## orthorhombic Ti₂Rh₅Al intermetallic in Pbam
r2SCAN results
imaginary part of the interband dielectric function at 0.5 eV: 63
imaginary part of the interband dielectric function at 0.75 eV: 42
imaginary part of the interband dielectric function at 1 eV: 32
imaginary part of the interband dielectric function at 1.25 eV: 28
imaginary part of the interband dielectric function at 1.5 eV: 27
imaginary part of the interband dielectric function at 2 eV: 35

## MgCo2Al3 in P4/mmm
r2SCAN results
imaginary part of the interband dielectric function at 0.5 eV: 47
imaginary part of the interband dielectric function at 0.75 eV: 26
imaginary part of the interband dielectric function at 1 eV: 20
imaginary part of the interband dielectric function at 1.25 eV: 25
imaginary part of the interband dielectric function at 1.5 eV: 24
imaginary part of the interband dielectric function at 2 eV: 22

## tetragonal Sc₃RhGa₁₂ intermetallic in P4/mmm
r2SCAN results
imaginary part of the interband dielectric function at 0.5 eV: 114
imaginary part of the interband dielectric function at 0.75 eV: 64
imaginary part of the interband dielectric function at 1 eV: 45
imaginary part of the interband dielectric function at 1.25 eV: 44
imaginary part of the interband dielectric function at 1.5 eV: 41
imaginary part of the interband dielectric function at 2 eV: 33

## tetragonal zirconium niobium ruthenium boride (Zr₂NbRu₅B₂) in P4/mbm
r2SCAN results
imaginary part of the interband dielectric function at 3 eV: 28
imaginary part of the interband dielectric function at 5 eV: 15

## orthorhombic Mg₃Ag₄Ga intermetallic in Immm
r2SCAN results
imaginary part of the interband dielectric function at 0.5 eV: 82
imaginary part of the interband dielectric function at 0.75 eV: 45
imaginary part of the interband dielectric function at 1 eV: 27
imaginary part of the interband dielectric function at 1.25 eV: 27
imaginary part of the interband dielectric function at 1.5 eV: 21
imaginary part of the interband dielectric function at 2 eV: 15

## hexagonal dysprosium manganese germanide (DyMn₆Ge₆) in P6/mmm
r2SCAN results
imaginary part of the interband dielectric function at 0.5 eV: 54
imaginary part of the interband dielectric function at 0.75 eV: 31
imaginary part of the interband dielectric function at 1 eV: 34
imaginary part of the interband dielectric function at 1.25 eV: 31
imaginary part of the interband dielectric function at 1.5 eV: 28
imaginary part of the interband dielectric function at 2 eV: 24

## tetragonal Y₃ScIr₄ intermetallic in P4/mmm
r2SCAN results
imaginary part of the interband dielectric function at 0.5 eV: 80
imaginary part of the interband dielectric function at 0.75 eV: 72
imaginary part of the interband dielectric function at 1 eV: 44
imaginary part of the interband dielectric function at 1.25 eV: 28
imaginary part of the interband dielectric function at 1.5 eV: 18
imaginary part of the interband dielectric function at 2 eV: 9.8

## SrIrAlSi2 in I-4m2
r2SCAN results
imaginary part of the interband dielectric function at 3 eV: 13
imaginary part of the interband dielectric function at 5 eV: 8.4

## orthorhombic terbium platinum silicide (TbPtSi) in Pnma
r2SCAN results
imaginary part of the interband dielectric function at 3 eV: 11
imaginary part of the interband dielectric function at 5 eV: 9.4

## tetragonal lanthanum platinum arsenide (LaPt₂As₂) in I4/mmm
r2SCAN results
imaginary part of the interband dielectric function at 3 eV: 10
imaginary part of the interband dielectric function at 5 eV: 8.8

## tetragonal La₂Cu₂In intermetallic in P4/mbm
r2SCAN results
imaginary part of the interband dielectric function at 0.5 eV: 65
imaginary part of the interband dielectric function at 0.75 eV: 57
imaginary part of the interband dielectric function at 1 eV: 39
imaginary part of the interband dielectric function at 1.25 eV: 24
imaginary part of the interband dielectric function at 1.5 eV: 19
imaginary part of the interband dielectric function at 2 eV: 16

## Zr4GeC2Sb in P-6m2
r2SCAN results
imaginary part of the interband dielectric function at 3 eV: 13
imaginary part of the interband dielectric function at 5 eV: 9.0

## orthorhombic calcium nickel germanide (CaNiGe₂) in Cmcm
r2SCAN results
imaginary part of the interband dielectric function at 3 eV: 11
imaginary part of the interband dielectric function at 5 eV: 7.6

## monoclinic La₂Ru₂Al₃ intermetallic in C2/m
r2SCAN results
imaginary part of the interband dielectric function at 0.5 eV: 59
imaginary part of the interband dielectric function at 0.75 eV: 42
imaginary part of the interband dielectric function at 1 eV: 39
imaginary part of the interband dielectric function at 1.25 eV: 33
imaginary part of the interband dielectric function at 1.5 eV: 27
imaginary part of the interband dielectric function at 2 eV: 20

## trigonal Eu₂O₂S in P-3m1
r2SCAN results
imaginary part of the interband dielectric function at 3 eV: 0.78
imaginary part of the interband dielectric function at 5 eV: 2.8

## orthorhombic titanium nickel nitride (Ti₄NiN₂) in Cmcm
r2SCAN results
imaginary part of the interband dielectric function at 3 eV: 16
imaginary part of the interband dielectric function at 5 eV: 8.6